| compound | symmetry | system | theory | atomic volume [Å^3/atom] |
|---|---|---|---|---|
| V<sub>4</sub>Os<sub>3</sub>Si | Im-3m | non-spin-polarized | r2SCAN | 13 |
| RaThBr<sub>6</sub> | C2/c | - | r2SCAN | 40 |